compound & space group & theory & result \\
\hline
Pd$_{4}$Pt & I4/m, no. 87 & r2SCAN meta-GGA & unscreened plasma energy of free electrons 6.07 eV; plasmonic quality −ε1/ε2 at 633 nm 0.98; sunlight absorbed by an opaque piece 23 %; daylight through a 10 nm film 21 %; width of hyperbolic range 0.00 eV; mean interband ε2 from 800 to 2500 nm 49 \\
Ca$_{2}$Pd$_{4}$GeP$_{3}$ & P-4m2, no. 115 & r2SCAN meta-GGA & unscreened plasma energy of free electrons 4.43 eV; least unscreened plasma energy over polarisations 4.20 eV; lowest plasmon 16.65 eV; plasmonic quality −ε1/ε2 at 633 nm 0.75; sunlight absorbed by an opaque piece 39 %; daylight through a 10 nm film 44 % \\
MnPd2Cu & P4/mmm & r2SCAN meta-GGA & unscreened plasma energy of free electrons 5.84 eV; sunlight absorbed by an opaque piece 40 %; daylight through a 10 nm film 17 %; width of hyperbolic range 0.00 eV; mean interband ε2 from 800 to 2500 nm 12 \\
LaMgCoGa2 & P4/mmm & r2SCAN meta-GGA & unscreened plasma energy of free electrons 1.72 eV; least unscreened plasma energy over polarisations 1.55 eV; lowest plasmon 13.10 eV; sunlight absorbed by an opaque piece 49 %; daylight through a 10 nm film 24 %; width of hyperbolic range 0.00 eV \\
MoAl$_{5}$ & P321, no. 150 & r2SCAN meta-GGA & unscreened plasma energy of free electrons 3.08 eV; least unscreened plasma energy over polarisations 2.42 eV; lowest plasmon 18.11 eV; sunlight absorbed by an opaque piece 45 %; daylight through a 10 nm film 15 %; width of hyperbolic range 0.00 eV \\
In$_{8}$Bi & I4/mmm, no. 139 & r2SCAN meta-GGA & unscreened plasma energy of free electrons 7.39 eV; least unscreened plasma energy over polarisations 7.15 eV; lowest plasmon 11.11 eV; plasmonic quality −ε1/ε2 at 633 nm 2.0; sunlight absorbed by an opaque piece 11 %; daylight through a 10 nm film 14 % \\
LaPt$_{2}$SbAs & P4/nmm, no. 129 & r2SCAN meta-GGA & unscreened plasma energy of free electrons 3.85 eV; least unscreened plasma energy over polarisations 2.51 eV; lowest plasmon 13.18 eV; sunlight absorbed by an opaque piece 46 %; daylight through a 10 nm film 27 %; width of hyperbolic range 0.00 eV \\
Sr$_{2}$CaSn$_{8}$ & C2/m, no. 12 & r2SCAN meta-GGA & unscreened plasma energy of free electrons 3.16 eV; least unscreened plasma energy over polarisations 2.73 eV; lowest plasmon 12.52 eV; plasmonic quality −ε1/ε2 at 633 nm 0.07; sunlight absorbed by an opaque piece 41 %; daylight through a 10 nm film 20 % \\
Ca2Cu4ZnGe3 & P-4m2 & r2SCAN meta-GGA & unscreened plasma energy of free electrons 5.43 eV; least unscreened plasma energy over polarisations 5.04 eV; lowest plasmon 14.14 eV; plasmonic quality −ε1/ε2 at 633 nm 0.81; sunlight absorbed by an opaque piece 34 %; daylight through a 10 nm film 38 % \\
AgAl$_{6}$ & R-3, no. 148 & r2SCAN meta-GGA & unscreened plasma energy of free electrons 8.91 eV; least unscreened plasma energy over polarisations 8.85 eV; lowest plasmon 15.60 eV; plasmonic quality −ε1/ε2 at 633 nm 1.0; sunlight absorbed by an opaque piece 14 %; daylight through a 10 nm film 9 % \\
PdSnAs & P2$_{1}$/c, no. 14 & r2SCAN meta-GGA & unscreened plasma energy of free electrons 2.71 eV; least unscreened plasma energy over polarisations 2.24 eV; lowest plasmon 11.56 eV; sunlight absorbed by an opaque piece 44 %; daylight through a 10 nm film 16 %; width of hyperbolic range 0.00 eV \\
RhIr$_{2}$Zn$_{5}$ & I4/mmm, no. 139 & r2SCAN meta-GGA & unscreened plasma energy of free electrons 4.67 eV; least unscreened plasma energy over polarisations 3.84 eV; lowest plasmon 14.12 eV; plasmonic quality −ε1/ε2 at 633 nm 0.11; sunlight absorbed by an opaque piece 38 %; daylight through a 10 nm film 22 % \\